Within G0W0@ωB97X-D3(BJ)//ωB97X-D3(BJ), gaseous SiCl2(C2H4) (name: dichloro(ethylene)silicon) (remark: not checked against measurements) is found to have a binding energy of occupied level 12, counted from the highest, with levels of like energy grouped of 20.1 eV, a binding energy of occupied level 13, counted from the highest, with levels of like energy grouped of 24.5 eV, a binding energy of occupied level 14, counted from the highest, with levels of like energy grouped of 25.4 eV and a binding energy of occupied level 15, counted from the highest, with levels of like energy grouped of 26.2 eV.
Within G0W0@ωB97X-D3(BJ)//ωB97X-D3(BJ), gaseous SiH3CH2SiH2Me (name: 1,3-disilabutane) (remark: not checked against measurements) is found to have a binding energy of occupied level 12, counted from the highest, with levels of like energy grouped of 22.3 eV and a binding energy of occupied level 13, counted from the highest, with levels of like energy grouped of 22.9 eV.